{"formula": "monoclinic hafnium oxide", "case": "missing O atom neighboring Hf-site La, charge -2, spin 1/2, on the O site with 3 Hf at a mean 2.08 Å, about C1 symmetry, nucleus: Hf with 6 O at 2.03 to 2.31 Å, 3.24 Å from the atom with the most spin", "xc": "DD-PBE0 on HSE06 geometries", "remark": "hardly checked against measurements for such a metal; the orbital term is left out, and may be large; the isotropic part lacks core polarization", "isotropic ¹⁷⁷Hf hyperfine coupling a [MHz]": -25.1, "axial ¹⁷⁷Hf hyperfine coupling b (A∥ = a + 2b) [MHz]": -2.63}